DFT results

* CdAlInO4 (space group Imma): PBE calculated E_g 1.39 eV
* NiFe (space group Pmmn): PBEsol calculated E_g 0.00 eV